First-principles data

Crystal; Symmetry; Functional; Result
Zn3SbBr3; No. 6; r2SCAN with spin–orbit coupling; "spin splitting ΔE_VB 0.00 meV; valence-band spin-splitting coefficient α 0.36 eV Å; conduction band spin-splitting energy 0.00 meV; spin-splitting coefficient α for conduction electrons 0.24 eV Å"
La4MgSn12; No. 229; r2SCAN meta-GGA; "shear modulus μ 20.8 GPa; Young's modulus E 55.7 GPa; negative ratio of transverse to axial strain 0.34; density ρ 7.11 g cm⁻³; bulk modulus 57.7 GPa; universal anisotropy factor A_U 0.18"
LiLaNpO5; No. 15; r2SCAN meta-GGA; effective electron mass m*_e (∥ [101]) 1.9 m_0
La2Sn3Bi3; No. 47; r2SCAN+rVV10; "interband contribution to ε_2 at 3 eV 14; interband contribution to ε_2 at 5 eV 6.0"
Ba2Pd12As7; No. 147; r2SCAN meta-GGA; "As 4p PDOS per atom integrated over occupied states 3.7; centroid of the occupied As 4p PDOS (E_F = 0) -4.03 eV"
Hf3FeAl12; No. 123; r2SCAN meta-GGA; "hafnium 5d density of states at the Fermi energy per eV per hafnium atom 0.57; iron 3d density of states at the Fermi energy per eV per iron atom 0.52; aluminum 3p density of states at the Fermi energy per eV per aluminum atom 0.14"
K6BrF5; No. 12; r2SCAN meta-GGA; "valence-band hole effective mass at an angle of 13° to the reciprocal axis c* 6.6 m_0; m_h* along b 20 m_0; hole effective mass at 13° from the a axis 20 m_0"
Li6MnFe(CO3)2(PO4)2; No. 6; r2SCAN+U; "avg. Bader vol. (Li) 3.4 Å^3; avg. Bader vol. (Mn) 10.2 Å^3; avg. Bader vol. (Fe) 10.0 Å^3; avg. Bader vol. (C) 3.4 Å^3; avg. Bader vol. (P) 2.8 Å^3; avg. Bader vol. (O) 15.4 Å^3"